Computed values

Task: estimate the HSE06 ΔSCF on r2SCAN+rVV10 geometries result for an O atom (in Cl3H2HfO3Zr; bonded to Zr and Hf) of the adsorbed product of the step Hf-O-H* + ZrCl4 → Hf-O-ZrCl3* + HCl (earlier: HfCl4 binds at O-H and loses Cl as HCl, then H2O replaces the grafted group's Cl with OH, releasing HCl (three times)) on α-cristobalite SiO2 (101) with silanol number αOH = 4.9 nm⁻² (single silanols) (at a coverage of 0.61/nm²) (remark: its lab check passed, but had no case like this; the product may have lower forms).
Answer: BE(O 1s) relative to E_vac of the surface prior to adsorption (single-line experimental calibration) 536.43 eV and O 1s binding energy shift relative to the substrate peak -1.52 eV